Simulation summary

B2GP-PLYP-D3(BJ)//ωB97X-D3(BJ) predicts that gaseous MoO(NH2)2⁻ (doublet, anion of: diamidooxomolybdenum) has a quartet–doublet electronic energy gap (EQ − ED) of 0.45 eV. ωB97M-V//ωB97X-D3(BJ) gives gaseous Fe(C4H6)(CO)3⁺ (doublet, cation of: (butadiene)tricarbonyliron) a quartet–doublet electronic energy gap (EQ − ED) of 0.33 eV. PBE0-D3(BJ)//ωB97X-D3(BJ) gives gaseous PtBr2⁺ (doublet, cation of: platinum dibromide) (remark: a ground state's spin is unsure) a quartet–doublet electronic energy gap (EQ − ED) of -0.10 eV. ωB97M-V//ωB97X-D3(BJ) predicts that gaseous NiS⁻ (doublet, anion of: nickel monosulfide) (remark: a ground state's spin is unsure) has a quartet–doublet electronic energy gap (EQ − ED) of 0.34 eV. B2GP-PLYP-D3(BJ)//ωB97X-D3(BJ) predicts that gaseous RhMeCl2⁺ (doublet, cation of: dichloro(methyl)rhodium) (remark: a ground state's spin is unsure) has a quartet–doublet electronic energy gap (EQ − ED) of 0.08 eV. PBE0-D3(BJ)//ωB97X-D3(BJ) gives gaseous TaCl2(NMe2)⁻ (doublet, anion of: dichloro(dimethylamido)tantalum) (remark: a ground state's spin is unsure) a quartet–doublet electronic energy gap (EQ − ED) of -0.09 eV. ωB97M-V//ωB97X-D3(BJ) gives gaseous Mo(C6H6)(CO)⁺ (doublet, cation of: (benzene)(carbonyl)molybdenum) a quartet–doublet electronic energy gap (EQ − ED) of 0.50 eV. ωB97M-V//ωB97X-D3(BJ) gives gaseous Mo(allyl)(CO) (name: (allyl)(carbonyl)molybdenum) (remark: a ground state's spin is unsure) a quartet–doublet electronic energy gap (EQ − ED) of 0.00 eV and an electronic energy of the sextet relative to the doublet of 0.24 eV. ωB97M-V//ωB97X-D3(BJ) predicts that gaseous NbF3⁻ (doublet, anion of: niobium trifluoride) (remark: a ground state's spin is unsure) has a quartet–doublet electronic energy gap (EQ − ED) of 0.07 eV. PBE0-D3(BJ)//ωB97X-D3(BJ) gives gaseous RhOF2 (name: difluorooxorhodium) a quartet–doublet electronic energy gap (EQ − ED) of 0.47 eV. B2GP-PLYP-D3(BJ)//ωB97X-D3(BJ) predicts that gaseous LaCp⁻ (doublet, anion of: (cyclopentadienyl)lanthanum) (remark: spin-contaminated) has a quartet–doublet electronic energy gap (EQ − ED) of 0.49 eV. r²SCAN-D4//ωB97X-D3(BJ) gives gaseous TiF(NMe2)⁻ (doublet, anion of: (dimethylamido)fluorotitanium) a quartet–doublet electronic energy gap (EQ − ED) of 0.17 eV. r²SCAN-D4//ωB97X-D3(BJ) predicts that gaseous FeF2(CO)3⁻ (doublet, anion of: tricarbonyldifluoroiron) (remark: the quartet is spin-contaminated, so the true gap may differ much; a ground state's spin is unsure) has a quartet–doublet electronic energy gap (EQ − ED) of 0.94 eV. B2GP-PLYP-D3(BJ)//ωB97X-D3(BJ) gives gaseous Ru(EtCp)Me⁻ (doublet, anion of: (ethylcyclopentadienyl)(methyl)ruthenium) (remark: a ground state's spin is unsure) a quartet–doublet electronic energy gap (EQ − ED) of 0.32 eV. r²SCAN-D4//ωB97X-D3(BJ) predicts that gaseous MoCp(CO)2 (name: dicarbonyl(cyclopentadienyl)molybdenum) has a quartet–doublet electronic energy gap (EQ − ED) of 0.22 eV. B2GP-PLYP-D3(BJ)//ωB97X-D3(BJ) predicts that gaseous OsCl4⁺ (doublet, cation of: osmium tetrachloride) has a quartet–doublet electronic energy gap (EQ − ED) of 0.24 eV. B2GP-PLYP-D3(BJ)//ωB97X-D3(BJ) predicts that gaseous TaEtCl (name: chloro(ethyl)tantalum) (remark: a ground state's spin is unsure) has a quartet–doublet electronic energy gap (EQ − ED) of 0.15 eV. ωB97M-V//ωB97X-D3(BJ) gives gaseous NiBr2⁺ (doublet, rearranged, cation of: nickel dibromide) (remark: a ground state's spin is unsure; spin-contaminated) a quartet–doublet electronic energy gap (EQ − ED) of 0.12 eV. PBE0-D3(BJ)//ωB97X-D3(BJ) predicts that gaseous MnCl(CO)3⁻ (doublet, anion of: tricarbonylchloromanganese) has a quartet–doublet electronic energy gap (EQ − ED) of 0.36 eV. ωB97M-V//ωB97X-D3(BJ) gives gaseous TiCl(NMe2)⁻ (doublet, anion of: chloro(dimethylamido)titanium) (remark: a ground state's spin is unsure) a quartet–doublet electronic energy gap (EQ − ED) of 0.24 eV. r²SCAN-D4//ωB97X-D3(BJ) predicts that gaseous TaEtCl2⁻ (doublet, anion of: dichloro(ethyl)tantalum) (remark: a ground state's spin is unsure) has a quartet–doublet electronic energy gap (EQ − ED) of -0.05 eV. r²SCAN-D4//ωB97X-D3(BJ) predicts that gaseous FeCpEt(CO)⁺ (doublet, cation of: carbonyl(cyclopentadienyl)(ethyl)iron) has a quartet–doublet electronic energy gap (EQ − ED) of 0.63 eV. ωB97M-V//ωB97X-D3(BJ) gives gaseous W(CO)3⁺ (doublet, cation of: tricarbonyltungsten) a quartet–doublet electronic energy gap (EQ − ED) of 0.20 eV. r²SCAN-D4//ωB97X-D3(BJ) predicts that gaseous Mo(NtBu)(NH2)2⁻ (doublet, anion of: diamido(tert-butylimido)molybdenum) has a quartet–doublet electronic energy gap (EQ − ED) of 0.33 eV. r²SCAN-D4//ωB97X-D3(BJ) gives gaseous RhI3⁺ (doublet, rearranged, cation of: rhodium triiodide) (remark: a ground state's spin is unsure) a quartet–doublet electronic energy gap (EQ − ED) of 0.20 eV. ωB97M-V//ωB97X-D3(BJ) gives gaseous RuCpH⁻ (doublet, anion of: (cyclopentadienyl)hydridoruthenium) (remark: a ground state's spin is unsure) a quartet–doublet electronic energy gap (EQ − ED) of 0.01 eV. ωB97M-V//ωB97X-D3(BJ) predicts that gaseous Ru(tBu-dad)⁻ (doublet, anion of: (1,4-di-tert-butyl-1,4-diazabutadiene)ruthenium) has a quartet–doublet electronic energy gap (EQ − ED) of 0.16 eV. r²SCAN-D4//ωB97X-D3(BJ) predicts that gaseous CoMe(CO)2⁺ (doublet, cation of: dicarbonyl(methyl)cobalt) (remark: a ground state's spin is unsure) has a quartet–doublet electronic energy gap (EQ − ED) of 0.34 eV. r²SCAN-D4//ωB97X-D3(BJ) gives gaseous OsS2⁺ (doublet, cation of: osmium disulfide) a quartet–doublet electronic energy gap (EQ − ED) of 0.19 eV. B2GP-PLYP-D3(BJ)//ωB97X-D3(BJ) gives gaseous MoH2F2⁺ (doublet, rearranged, cation of: difluorodihydridomolybdenum) a quartet–doublet electronic energy gap (EQ − ED) of 0.13 eV. PBE0-D3(BJ)//ωB97X-D3(BJ) gives gaseous ZrMeCl⁻ (doublet, anion of: chloro(methyl)zirconium) a quartet–doublet electronic energy gap (EQ − ED) of 0.13 eV. r²SCAN-D4//ωB97X-D3(BJ) gives gaseous TaOCl⁻ (doublet, anion of: chlorooxotantalum) a quartet–doublet electronic energy gap (EQ − ED) of 0.23 eV.